With transition-state theory on r2SCAN+rVV10, we obtain for MoOCl4 adsorbed on a full inhibitor layer of bis(dimethylamino)dimethylsilane (bound by SiMe2(NMe2)2 → SiC6H17N2* + ½ H2; 2.0 per nm²), less one molecule per cell, on Mo(110) (clean surface) (1.54 nm² cell) (remark: not checked against measurements; with estimated vibrations) a Arrhenius activation energy of molecular desorption (400 °C) of 6.49 eV, a log10 of the prefactor of molecular desorption in s⁻¹ (400 °C) of 17.6, a log10 of the rate constant of molecular desorption in s⁻¹ (250 °C) of -45.0, a log10 of the rate constant of molecular desorption in s⁻¹ (400 °C) of -31.0 and a log10 of the rate constant of molecular desorption in s⁻¹ (550 °C) of -22.2. With transition-state theory on optB88-vdW//r2SCAN+rVV10, we obtain for MoOF4 adsorbed on a full inhibitor layer of acetic acid (bound by AcOH → C2H3O2* + ½ H2; 5.6 per nm²) on clean (100) surface of TiN (1.78 nm² cell) (remark: not checked against measurements; each molecule is taken to wait as the bound ion; its electronic state is in doubt; the adsorbed precursor is ionized, so this holds only at about one per cell; with estimated vibrations) a Arrhenius activation energy of molecular desorption (400 °C) of 1.12 eV, a log10 of the rate constant of molecular desorption in s⁻¹ (250 °C) of 5.1, a log10 of the rate constant of molecular desorption in s⁻¹ (400 °C) of 7.5 and a log10 of the rate constant of molecular desorption in s⁻¹ (550 °C) of 9.0. With transition-state theory on r2SCAN+rVV10, we obtain for RuO4 adsorbed on a full inhibitor layer of methanesulfonic acid (bound by MeSO3H → CH3SO3* + ½ H2; 5.4 per nm²) on Cu(111) (clean surface) (1.48 nm² cell) (remark: not checked against measurements; the adsorbed precursor has a lower state, perhaps behind a barrier; the adsorbed precursor is ionized, so this holds only at about one per cell; the inhibitors move aside, over an unknown barrier; the reference layer relaxed to a lower form; with estimated vibrations) a Arrhenius activation energy of molecular desorption (250 °C) of 0.65 eV, a log10 of the prefactor of molecular desorption in s⁻¹ (250 °C) of 15.4, a log10 of the rate constant of molecular desorption in s⁻¹ (150 °C) of 7.6, a log10 of the rate constant of molecular desorption in s⁻¹ (250 °C) of 9.1 and a log10 of the rate constant of molecular desorption in s⁻¹ (350 °C) of 10.1. Calculations on tetrakis(tert-butoxo)hafnium adsorbed on a full inhibitor layer of butanal (bound by butanal → C4H7O* + ½ H2; 4.0 per nm²), less one molecule per cell, on W(110) (clean surface) (1.48 nm² cell) with transition-state theory on rev-vdW-DF2//r2SCAN+rVV10 (remark: not checked against measurements; with estimated vibrations) yield a Arrhenius activation energy of molecular desorption (250 °C) of 0.84 eV, a log10 of the rate constant of molecular desorption in s⁻¹ (150 °C) of 10.8 and a log10 of the rate constant of molecular desorption in s⁻¹ (250 °C) of 12.7. With transition-state theory on rev-vdW-DF2//r2SCAN+rVV10, we obtain for bis(acetylacetonato)dioxomolybdenum adsorbed on a full inhibitor layer of acetic acid (bound by AcOH + NH2* → C2H3O2* + NH3; 4.3 per nm²), less one molecule per cell, on amorphous Si$_3$N$_4$, surface groups: 4.3 NH$_2$/nm² + 4.3 NH/nm² (1.16 nm² cell) (remark: not checked against measurements; crowded by its periodic images; one patch of a glass that a learned potential made; the slab has a lower form; with estimated vibrations) a Arrhenius activation energy of molecular desorption (250 °C) of 0.78 eV, a log10 of the rate constant of molecular desorption in s⁻¹ (150 °C) of 9.2, a log10 of the rate constant of molecular desorption in s⁻¹ (250 °C) of 11.0 and a log10 of the rate constant of molecular desorption in s⁻¹ (350 °C) of 12.2. With transition-state theory on optB88-vdW//r2SCAN+rVV10, we obtain for butyltrihydroxysilane adsorbed on amorphous SiO$_2$ with 4.1 OH/nm² (1.45 nm² cell) (remark: not checked against measurements; one patch of a glass that a learned potential made; the slab has a lower form) a Arrhenius activation energy of molecular desorption (250 °C) of 1.49 eV, a log10 of the rate constant of molecular desorption in s⁻¹ (150 °C) of 2.5, a log10 of the rate constant of molecular desorption in s⁻¹ (250 °C) of 5.9, a log10 of the rate constant of molecular desorption in s⁻¹ (350 °C) of 8.2 and a log10 of the rate constant of molecular desorption in s⁻¹ (450 °C) of 9.8. Calculations on bis(2,4-dimethylpentadienyl)ruthenium adsorbed on amorphous HfO$_2$ with 6.7 OH/nm² (1.19 nm² cell) with transition-state theory on HSE06-D3(BJ)//r2SCAN+rVV10 (remark: not checked against measurements; one patch of a glass that a learned potential made) yield a Arrhenius activation energy of molecular desorption (250 °C) of 1.60 eV, a log10 of the rate constant of molecular desorption in s⁻¹ (150 °C) of -1.2, a log10 of the rate constant of molecular desorption in s⁻¹ (250 °C) of 2.4, a log10 of the rate constant of molecular desorption in s⁻¹ (350 °C) of 4.9 and a log10 of the rate constant of molecular desorption in s⁻¹ (450 °C) of 6.7. With transition-state theory on optB88-vdW//r2SCAN+rVV10, we obtain for bis(ethylcyclopentadienyl)ruthenium adsorbed on a full inhibitor layer of aniline (bound by aniline + OH* → C6H6N* + H2O; 3.6 per nm²) on native oxide of Co metal (wurtzite CoO(0001) model, 5.7 bridging OH groups per nm²) (1.40 nm² cell) (remark: not checked against measurements; this method nearly closes the oxide's gap; with estimated vibrations) a Arrhenius activation energy of molecular desorption (250 °C) of 0.85 eV, a log10 of the rate constant of molecular desorption in s⁻¹ (150 °C) of 8.1, a log10 of the rate constant of molecular desorption in s⁻¹ (250 °C) of 10.0 and a log10 of the rate constant of molecular desorption in s⁻¹ (350 °C) of 11.3. With transition-state theory on optB88-vdW//r2SCAN+rVV10, we obtain for tetrakis(dimethylamido)hafnium adsorbed on a full inhibitor layer of aniline (bound by aniline → C6H6N* + ½ H2; 1.9 per nm²), less one molecule per cell, on Ru(0001) (clean surface) (1.57 nm² cell) (remark: not checked against measurements; with estimated vibrations) a Arrhenius activation energy of molecular desorption (250 °C) of 2.44 eV, a log10 of the rate constant of molecular desorption in s⁻¹ (150 °C) of -5.5, a log10 of the rate constant of molecular desorption in s⁻¹ (250 °C) of 0.1 and a log10 of the rate constant of molecular desorption in s⁻¹ (350 °C) of 3.8. Calculations on MoO2Br2 adsorbed on a full inhibitor layer of acetylacetone (enol) (bound by Hacac + OH* → C5H7O2* + H2O; 3.6 per nm²), less one molecule per cell, on amorphous Al$_2$O$_3$ with 7.2 OH/nm² (1.11 nm² cell) with transition-state theory on ωB97M-V//r2SCAN+rVV10 (remark: not checked against measurements; one patch of a glass that a learned potential made; the slab has a lower form; with estimated vibrations) yield a Arrhenius activation energy of molecular desorption (400 °C) of 1.21 eV, a log10 of the rate constant of molecular desorption in s⁻¹ (250 °C) of 6.2, a log10 of the rate constant of molecular desorption in s⁻¹ (400 °C) of 8.9 and a log10 of the rate constant of molecular desorption in s⁻¹ (550 °C) of 10.5. Calculations on tetrakis(dimethylamido)hafnium adsorbed on amorphous TiO2 with 4.1 OH per nm² (1.46 nm² cell) with transition-state theory on rev-vdW-DF2//r2SCAN+rVV10 (remark: not checked against measurements; one patch of a glass that a learned potential made) yield a Arrhenius activation energy of molecular desorption (250 °C) of 1.82 eV, a log10 of the rate constant of molecular desorption in s⁻¹ (150 °C) of 2.9, a log10 of the rate constant of molecular desorption in s⁻¹ (250 °C) of 7.0, a log10 of the rate constant of molecular desorption in s⁻¹ (350 °C) of 9.8 and a log10 of the rate constant of molecular desorption in s⁻¹ (450 °C) of 11.8. Calculations on HfCl4 adsorbed on a full inhibitor layer of butanal (bound by butanal + H* → C4H9O*; 3.0 per nm²), less one molecule per cell, on monoclinic ZrO$_2$(-111), hydroxylated (4.5 bridging OH per nm²) (1.33 nm² cell) with transition-state theory on ωB97M-V//r2SCAN+rVV10 (remark: not checked against measurements; with estimated vibrations) yield a Arrhenius activation energy of molecular desorption (250 °C) of 3.16 eV, a log10 of the rate constant of molecular desorption in s⁻¹ (150 °C) of -20.4, a log10 of the rate constant of molecular desorption in s⁻¹ (250 °C) of -13.2 and a log10 of the rate constant of molecular desorption in s⁻¹ (350 °C) of -8.3.